Formula & Space group & System & Method & Remark & Mean Fermi velocity [10⁵ m/s] \\
\hline
YLa₂Ag & I-4m2 & at the lattice parameters of MgLa₂Y & HSE06 & - & 2.567 \\
AgVSi₂ & P4/mmm & - & HISS+SOC & doubtful & 3.864 \\